Calculated properties

When hexagonal AlGaMg14 (space group P-6m2) is calculated with r2SCAN, the elongation of the equilibrium shape is 1, the flatness of the equilibrium shape is 1.11, the mean surface energy of the equilibrium shape is 0.67 J/m², the formation energy of a 5 nm particle is 0.112 eV per atom, the sphericity of the equilibrium shape is 0.93 and the share of the equilibrium shape on {0001} is 22.7 %.
When tetragonal In3Rh4Sc (space group I4/mmm) is calculated with r2SCAN, the net moment is 0.0 μB per atom.